Calculated properties

1. monoclinic PtPdSi2 [P21/m], (010) face, 3.6-Å-thick slab: DFT-PBE DOS near E_F (about ±0.2 eV) 0.614 states/eV per atom
2. C54 TiSi2 [Fddd], (010) surface, 8.3 Å film: AM05 DOS near E_F (about ±0.2 eV) 0.548 states/eV per atom